DFT results

InGaZnO₄ (amorphous), O atom (neighbours Ga at 1.86 Å (which has 4 O), Zn at 1.98 Å (4 O), Zn at 2.01 Å (3 O); 3.25 Å from the defect) at an O vacancy (charge +1; the missing O was bonded to 2 Ga and 2 Zn; nearest metals Ga at 1.6 Å, Zn at 1.9 Å, Zn at 2.4 Å, Ga at 2.4 Å and Zn at 3.5 Å) by LAK on r²SCAN geometries (remark: not checked against measurements; a learned potential made the glass; this form is never the stable one in HSE06) -> Fermi contact coupling A_iso of ¹⁷O -44.8 MHz, smallest-magnitude principal value of the ¹⁷O hyperfine tensor -35.7 MHz, ¹⁷O hyperfine coupling Ayy (intermediate-magnitude principal value) -35.9 MHz, largest-magnitude principal value of the ¹⁷O hyperfine tensor -62.8 MHz